Computed values

DFT-r2SCAN gives Zr₅Ge₄ (P4₁2₁2) a mean phonon frequency (Zr) of 169 cm-1 and a mean phonon frequency (Ge) of 179 cm-1. r²SCAN and HSE06 gives EuBi2O4Br (P4/mmm) an electronic permittivity of 5.23, an ionic permittivity of 18.3, a refractive index of 2.29, a birefringence of 0.163, a reflectance below the gap of 0.153 and an electronic polarisability of 19.9 Å³ per formula unit. r²SCAN+U and HSE06 predicts that SrNi₂As₂O₈ (R3̄) has a highest polar longitudinal frequency of 926 cm-1. HSE06 + SOC gives p-type transport in SnLi₂Se₃ (Cc) a Seebeck coefficient at 600 K (doping 1e+18 per cm³) of 609 μV/K, a Seebeck coefficient at 600 K (doping 1e+19 per cm³) of 412 μV/K, a Seebeck coefficient at 600 K (doping 1e+20 per cm³) of 227 μV/K and a Seebeck coefficient at 600 K (doping 1e+21 per cm³) of 92 μV/K.